Calculated properties

LaZn5Ga2 (Immm) was studied in DFT-PBEsol, where its mean atomic volume equals 17 Å³/atom.

Ag2LiPO4 (I-4) was studied in r²SCAN+D4, where its mean atomic volume equals 12 Å³/atom.

Within DFT-r2SCAN, CaCo2B2N (I4/mmm) is found to have a mean atomic volume of 10 Å³/atom.

BaPbAlBiO6 (F-43m) was studied in DFT-PBEsol, where its mean atomic volume equals 13 Å³/atom.

RbCaCl3 (P4/mbm) was studied in DFT-HSE06, where its mean atomic volume equals 31 Å³/atom.

CuAgAl2S3Te (P1) was studied in DFT-r2SCAN, where its mean atomic volume equals 22 Å³/atom.

Within DFT-r2SCAN, BiSb3Se6 (P21/m) is found to have a mean atomic volume of 30 Å³/atom.

ScTe2 (C2/m) was studied in PET-MAD-S 1.6 (machine-learned potential), where its mean atomic volume equals 27 Å³/atom.